Simulation summary

InGaAlSb3 (space group Cm), started as Cm (form 1) by GGA-PBEsol => minimum pair distance r_min around Ga sites 2.647 Å
ordered Ga0.5Al0.5 (space group Cm) by GGA-PBEsol => minimum pair distance r_min around Ga sites 2.833 Å
ordered In0.5Ga0.5As (space group Cm) by GGA-PBE => minimum pair distance r_min around Ga sites 2.486 Å
ordered Ga0.5Al0.5N (space group Cm) by r²SCAN => minimum pair distance r_min around Ga sites 1.931 Å
In3GaN4 (space group Pm) by GGA-PBE => minimum pair distance r_min around Ga sites 1.972 Å